Computed values

| compound | space group | system | theory | result |
|---|---|---|---|---|
| Sr3Ca3SnS8 | R-3m | -3% uniaxial strain along [11-20] | PBEsol | strain energy per atom 5.164 meV atom⁻¹; uniaxial normal stress (compression negative) -2.168 GPa |
| In2Al2SbAs3 | P-4m2 | +0.75% uniaxial strain along [001] | r2SCAN | strain energy per atom 0.273 meV atom⁻¹; uniaxial normal stress (compression negative) 0.437 GPa |
| ordered Si0.5Ge0.125Sn0.375 | #25 | +1.6% biaxial strain in (010), no Poisson relaxation | GFN1-xTB (tight binding) | strain energy per atom 6.732 meV atom⁻¹; ⟨σ∥⟩ (tension positive) 2.515 GPa |
| ordered Si0.125Ge0.875 | #115 | uniaxially strained by -1% along [110] | r2SCAN | strain energy per atom 0.761 meV atom⁻¹; uniaxial normal stress (compression negative) -1.081 GPa |
| barium aluminum oxide BaAl2O4 | #40 | biaxial ε∥ = +1%, (001) plane | r2SCAN | strain energy per atom 1.807 meV atom⁻¹; ⟨σ∥⟩ (tension positive) 1.930 GPa |
| LiLuC2O6 | R-3 | +2.4% uniaxial strain along [0001], other dimensions held | PBEsol | strain energy per atom 1.541 meV atom⁻¹; uniaxial normal stress (compression negative) 1.929 GPa |
| Hg4Zn2S3Se3 | #156 | biaxial ε∥ = -0.75%, (0001) plane | PBEsol | strain energy per atom 0.785 meV atom⁻¹; ⟨σ∥⟩ (tension positive) -0.677 GPa |
| TaNbCuAl3 intermetallic | #160 | uniaxially strained by -1% along [1-100] | PBEsol | strain energy per atom 1.379 meV atom⁻¹; uniaxial normal stress (compression negative) -2.980 GPa |
| KIF2 | #194 | biaxial ε∥ = -1.5%, (10-10) plane | r2SCAN | strain energy per atom 1.106 meV atom⁻¹; ⟨σ∥⟩ (tension positive) -0.468 GPa |
| titanium zirconium nickel antimonide Ti2ZrNi4Sb4 | #121 | shear strain of +4.5% between the [100] and [001] directions | PBEsol | strain energy per atom 7.491 meV atom⁻¹; σ_shear 2.872 GPa |
| Rb2PdOSe | #44 | shear strain of +5.4% between the [010] and [001] directions | rev-vdW-DF2 | strain energy per atom 1.699 meV atom⁻¹; σ_shear 0.367 GPa |
| cadmium tin sulfide CdSnS2 | #12 | +2.4% biaxial strain in (001), no Poisson relaxation | PBEsol | strain energy per atom 12.01 meV atom⁻¹; ⟨σ∥⟩ (tension positive) 3.469 GPa |
| ordered AlP0.75As0.25 | #115 | uniaxially strained by -1.6% along [100] | OFR2 | strain energy per atom 2.206 meV atom⁻¹; uniaxial normal stress (compression negative) -2.033 GPa |
| Ga2Al2As3Sb | Cmm2 | +3% uniaxial strain along [010] | GFN1-xTB (tight binding) | strain energy per atom 4.321 meV atom⁻¹; uniaxial normal stress (compression negative) 1.890 GPa |
| InGa4As2Sb3 | Imm2 | -1% biaxial strain in the (001) plane | LDA | strain energy per atom 1.583 meV atom⁻¹; ⟨σ∥⟩ (tension positive) -0.967 GPa |
| wurtzite MgSe | P63mc | +2.25% uniaxial strain along [1-100], other dimensions held | r2SCAN | strain energy per atom 3.031 meV atom⁻¹; uniaxial normal stress (compression negative) 1.668 GPa |
| tantalum oxide Ta2O5 | #65 | biaxial ε∥ = +3.6%, (100) plane | vdW-DF-cx | strain energy per atom 50.35 meV atom⁻¹; ⟨σ∥⟩ (tension positive) 15.26 GPa |
| GaAlNP | #160 | biaxial ε∥ = +1%, (0001) plane | PBEsol | strain energy per atom 1.998 meV atom⁻¹; ⟨σ∥⟩ (tension positive) 2.057 GPa |
| geikielite (MgTiO3) | R-3 | -3.6% uniaxial strain along [1-100] | WC | strain energy per atom 11.14 meV atom⁻¹; uniaxial normal stress (compression negative) -9.450 GPa |
| lead tin telluride Pb4SnTe5 | #166 | -3% biaxial strain in (0001), no Poisson relaxation | GFN1-xTB (tight binding) | strain energy per atom 34.62 meV atom⁻¹; ⟨σ∥⟩ (tension positive) -6.596 GPa |
| hafnium molybdenum oxide HfMo2O8 | #164 | biaxial ε∥ = -3.6%, (0001) plane | vdW-DF2 | strain energy per atom 17.17 meV atom⁻¹; ⟨σ∥⟩ (tension positive) -4.357 GPa |
| Sr2CuO3 | Immm | +2.4% biaxial strain in the (001) plane, other dimensions held | SevenNet-0 (machine-learned potential) | strain energy per atom 10.27 meV atom⁻¹; ⟨σ∥⟩ (tension positive) 4.343 GPa |
| MgZnO2 | P-4m2 | -2% uniaxial strain along [001] | r2SCAN | strain energy per atom 0.803 meV atom⁻¹; uniaxial normal stress (compression negative) -1.137 GPa |
| ilmenite-type NaMnCl3 | - | +3% biaxial strain in (11-20), no Poisson relaxation | SevenNet-l3i5 (machine-learned potential) | strain energy per atom 7.422 meV atom⁻¹; ⟨σ∥⟩ (tension positive) 1.516 GPa |